First-principles data

crystal, space group, functional, ΔH_mix relative to NbAu2 (P6/mmm) and TaAu2 (P6/mmm) [meV/atom]
rhombohedral Ta2NbAu6, R-3m, RPA@r2SCAN, 1.725